Calculated properties

PBEsol predicts that the CoNiAl2(001) surface (P2_1) (thickness t = 13.7 Å) has a ⟨d_NN⟩ of 2.369 Å, a film thickness t from the outermost nuclear positions of 12.91 Å and a shortest interatomic contact of 2.316 Å. PBE predicts that the Sr2ZrTiO6(100) surface (I4/m) (thickness t = 11.4 Å) has a ⟨d_NN⟩ of 2.061 Å, a film thickness t from the outermost nuclear positions of 10.55 Å and a shortest interatomic contact of 1.776 Å. r2SCAN predicts that the (100) surface of ZrTiGe2Si2 (C2) (6.6 Å film) has a ⟨d_NN⟩ of 2.592 Å, a film thickness t from the outermost nuclear positions of 4.617 Å and a shortest interatomic contact of 2.517 Å. r2SCAN+rVV10 gives a two-dimensional crystal of GeBiSbTe4 (R3m) (1-layer slab) a ⟨d_NN⟩ of 3.003 Å, a height difference Δz between the highest and lowest atoms of 10.93 Å and a lattice parameter a of 4.283 Å. PBE+D3(BJ) gives a sheet of InSe (R3m) (2 layers) a ⟨d_NN⟩ of 2.656 Å, a height difference Δz between the highest and lowest atoms of 13.70 Å and an average interlayer distance d of 8.325 Å. PBE predicts that the YPb2TaO6(010) surface (Amm2) (thickness t = 12.4 Å) has a ⟨d_NN⟩ of 2.065 Å, a film thickness t from the outermost nuclear positions of 11.50 Å and a shortest interatomic contact of 1.794 Å. PBE+D3(BJ) predicts that a two-dimensional crystal of Pt3Se5S (R3) (layer count 2) has a ⟨d_NN⟩ of 2.472 Å, a height difference Δz between the highest and lowest atoms of 7.628 Å and an average interlayer distance d of 4.971 Å. PBEsol gives the NiAs-type nickel bismuthide(10-10) surface (thickness t = 14.2 Å) a ⟨d_NN⟩ of 2.607 Å, a film thickness t from the outermost nuclear positions of 12.78 Å and a shortest interatomic contact of 2.537 Å. PBEsol gives the (110) surface of TiNbSi4 (F222) (4.1 Å film) a ⟨d_NN⟩ of 2.476 Å, a film thickness t from the outermost nuclear positions of 2.665 Å and a shortest interatomic contact of 2.404 Å. PBE predicts that the CoPtSi2(001) surface (P2_1) (thickness t = 9.6 Å) has a ⟨d_NN⟩ of 2.351 Å, a film thickness t from the outermost nuclear positions of 8.565 Å and a shortest interatomic contact of 2.285 Å. rev-vdW-DF2 predicts that a two-dimensional crystal of CdP2SnS6 (R-3) (1-layer slab) has a ⟨d_NN⟩ of 2.199 Å, a height difference Δz between the highest and lowest atoms of 3.449 Å and a lattice parameter a of 6.425 Å. r2SCAN+rVV10 gives a two-dimensional crystal of GeBi2Te4 (R-3m) (1-layer slab) a ⟨d_NN⟩ of 3.024 Å, a height difference Δz between the highest and lowest atoms of 11.02 Å and a lattice parameter a of 4.321 Å. PBEsol predicts that a (010)-cut slab of SnSiO4 (~9 Å slab cut parallel to {100} of the tetragonal parent structure, with Se occupying the outermost O sites) has a ⟨d_NN⟩ of 1.881 Å, a height difference Δz between the highest and lowest atoms of 11.29 Å and a nearest-neighbour distance from a substitution site to the rest of the slab of 2.306 Å. PBEsol gives the MgSc2Ga2(100) surface (P4/mbm) (thickness t = 3.6 Å) a ⟨d_NN⟩ of 2.770 Å, a film thickness t from the outermost nuclear positions of 2.049 Å and a shortest interatomic contact of 2.767 Å. PBE predicts that the (010) surface of MoGeSi (P21/m) (5.1 Å film) has a ⟨d_NN⟩ of 2.517 Å, a film thickness t from the outermost nuclear positions of 3.887 Å and a shortest interatomic contact of 2.438 Å. PBEsol gives the CaBGeP(100) surface (P4/nmm) (thickness t = 4.0 Å) a ⟨d_NN⟩ of 2.137 Å, a film thickness t from the outermost nuclear positions of 2.338 Å and a shortest interatomic contact of 1.832 Å.